## InGaSeTe (Cm), 2D sheet, 3 ML
r²SCAN+D3(BJ) results
computed smallest direct gap: 1.261 eV

## rutile TiO2 (P42/mnm), (110) facet, film thickness 13.0 Å
HSE06 results
computed smallest direct gap: 3.633 eV
lab value: bulk TiO2 (rutile, P42/mnm): smallest direct gap 3.2 eV